Q: What does r2SCAN give for tetragonal TiCuGeAs (P4/nmm, no. 129)?
A: The single-crystal elastic constant C11 is 235 GPa, the single-crystal elastic constant C12 is 82.1 GPa, the single-crystal elastic constant C13 is 79.8 GPa, the single-crystal elastic constant C33 is 171 GPa, the single-crystal elastic constant C44 is 66.7 GPa and the single-crystal elastic constant C66 is 92.7 GPa.

Q: What does r2SCAN give for trigonal lithium silver technetium fluoride (LiAgTcF6) (P-31c, no. 163)?
A: The electric field gradient (EFG) V_zz at technetium nuclei is 2.15 ×10²¹ V/m², the (V_xx − V_yy)/V_zz at the Tc site is 0.00, the size of the Tc NMR quadrupolar coupling C_Q is 6.69 MHz, the highest NQR transition frequency for Tc is 1.12 MHz, the electric field gradient (EFG) V_zz at fluorine nuclei is 10.4 ×10²¹ V/m² and the (V_xx − V_yy)/V_zz at the F site is 0.33.

Task: estimate the r2SCAN result for rhombohedral Ca-Mg-Zn compound Ca2Mg2Zn15 (R-3m, no. 166).
Answer: average Ca Bader charge 1.35 e, average Mg Bader charge 1.48 e and average Zn Bader charge -0.37 e

Task: estimate the HSE06 result for BaCdV2O7 (Pnma).
Answer: calculated direct band gap 4.72 eV and calculated electronic band gap E_g with SOC included 4.72 eV